Simulation summary

## gas-phase conversion of Rh(CH₂CHCH₂)₃ to Rh(CH₂CHCH₂)₂(SiCl₃) via silylation by Si₂Cl₆ with release of SiCl₃CH₂CHCH₂
ωB97X-D3(BJ) results
Δ‡S at 298 K and 1 bar (singlet PES, referenced to separated reactants): -194.3 J/(mol K)
zero-point energy of the singlet transition state relative to the separated reactants: 5.5 kJ mol⁻¹

## the gas-phase oxidative addition Ir(hfac)(CO) + H2O → IrH(hfac)(OH)(CO), hfac: hexafluoroacetylacetonate
ωB97X-D3(BJ) results
Δ‡S at 298 K and 1 bar (singlet PES, referenced to separated reactants): -153.5 J/(mol K)
zero-point energy of the singlet transition state relative to the separated reactants: -0.3 kJ mol⁻¹

## the gas-phase protolysis Sc(MeCp)3 + CH3OH → Sc(CH3O)(MeCp)2 + MeCpH, MeCpH: 1-methylcyclopentadiene
ωB97X-D3(BJ) results
Δ‡S at 298 K and 1 bar (singlet PES, referenced to separated reactants): -177.5 J/(mol K)
zero-point energy of the singlet transition state relative to the separated reactants: -7.9 kJ mol⁻¹

## abstraction reaction Nb(CH₃)₃Cl₂ + NH₂ → Nb(CH₂)(CH₃)₂Cl₂ + NH₃ in the gas phase
ωB97X-D3(BJ) results
entropy change from separated reactants to the transition state on the doublet potential energy surface at 298 K and 1 bar: -130.1 J/(mol K)
ZPVE term in the enthalpy barrier for the doublet channel with respect to infinitely separated reactants: -0.5 kJ mol⁻¹